DFT results

r2SCAN meta-GGA run on Nb7B2 [Pmc21] finished: enthalpy of formation = -0.37 eV/atom
r2SCAN+rVV10 run on MgSb5 [P-3m1] finished: enthalpy of formation = -0.11 eV/atom
r2SCAN+rVV10 run on GeTeSe [P-1] finished: enthalpy of formation = -0.17 eV/atom
r2SCAN meta-GGA run on RhV6Hf [P21/m] finished: enthalpy of formation = -0.22 eV/atom
r2SCAN meta-GGA run on NiW3 [Ibam] finished: enthalpy of formation = 0.02 eV/atom
r2SCAN meta-GGA run on WRb4S5 [P21] finished: enthalpy of formation = -1.15 eV/atom
r2SCAN meta-GGA run on FeHoC2 [Amm2] finished: enthalpy of formation = -0.31 eV/atom
HSE06 hybrid DFT run on V4O10H [Aem2] finished: enthalpy of formation = -2.24 eV/atom
r2SCAN+rVV10 run on SnZrS4 [Imma] finished: enthalpy of formation = -1.09 eV/atom
r2SCAN meta-GGA run on ZnMo3O7 [R3] finished: enthalpy of formation = -1.97 eV/atom
r2SCAN meta-GGA run on MoBa3OSe4 [Pnma] finished: enthalpy of formation = -1.92 eV/atom
r2SCAN meta-GGA run on AlPd2Sc [P63/mmc] finished: enthalpy of formation = -0.93 eV/atom